With DFT-r2SCAN, we obtain for interstitial oxygen in amorphous Ga2O3 (Fermi level at the CBM, chemical potential set by ½O2, site forming a peroxide-type O–O dimer in the 0 charge state, with Ga neighbors at 1.93 and 1.96 Å from one atom and 2.03 and 2.12 Å from the other) (remark: a learned potential made the glass; not checked against measurements, and a related check on crystals missed; a single hole may be bound too weakly; one site in one model; a lower form of another sort isn't counted) an E^f (q = -1) of -0.08 eV.
With detailed balance with unit sticking on optB88-vdW//rev-vdW-DF2, we obtain for SiH3Cl adsorbed on CoSi2(110) exposing both Co and Si atoms (remark: the same calculation in rev-vdW-DF2 missed its lab check on binding energies; some starts fell apart, so it may be short-lived) a desorption rate constant at 200 °C, log10(k/s⁻¹) of 10.8, a desorption rate constant at 300 °C, log10(k/s⁻¹) of 11.5 and a desorption rate constant at 400 °C, log10(k/s⁻¹) of 11.9.
With rev-vdW-DF2//r2SCAN+rVV10, we obtain for the reaction OH* + CF3COOH → O2CCF3* + H2O (surface group's replacement) on hydroxylated m-HfO2(-111), OH_t = 2.3 nm⁻² and OH_br = 2.3 nm⁻² (t = terminal, br = bridging) (periodic surface cell, 1.31 nm²) (remark: not checked against measurements) an E_rxn (separated products vs. separated reactants) of -0.80 eV, a ΔE_rxn from the separated reactants to the separated products, at the most favourable site found of -1.08 eV, a product-complex energy relative to the separated reactants (products adsorbed, not yet desorbed) of -1.88 eV and a ΔE_des of the gaseous product of 1.09 eV.
Calculations on an O vacancy holding two H in amorphous In-Ga-Zn oxide (In:Ga:Zn = 3:1:1) (per-site values, averaged) with HSE06 (relaxed in HSE06) (remark: a learned potential made the glass; not checked against measurements; the RPA puts such levels lower in energy) yield a (+2/0) transition level below the conduction band of -0.83 eV and an E_C − ε(+2/0) after any downhill hop in each charge state of -0.65 eV.